First-principles data

## amorphous InGaZnO4 (cooled at 3 K/ps), H atom (neighbours Zn at 1.68 Å (which has 4 O), Ga at 2.11 Å (5 O); nearest O at 2.34 and 2.36 Å) with the most spin in its sphere at interstitial H (charge 0; as H on metal; nearest metals Zn at 1.7 Å, Ga at 2.1 Å, Ga at 2.6 Å, In at 2.9 Å and In at 3.3 Å)
LAK on r2SCAN geometries results
remark: a learned potential made the glass; the structure isn't a minimum in HSE06; this form is never the stable one in HSE06
local s spin magnetization inside the PAW sphere: 0.205 electrons